First-principles data

SiO2(101) (α-cristobalite, 4.9 single silanols/nm²), band of the O-H stretch of weakly hydrogen-bonded OH bonded to Si (one mode per cell) at the reacting site after the step O-H* + Hf(MeCp)2Me(OMe) → O-Hf(MeCp)2Me* + MeOH, 1.6 nm² cell / rev-vdW-DF2 (remark: the product may have lower forms) / bond length averaged over the stretching bonds: 0.977 angstrom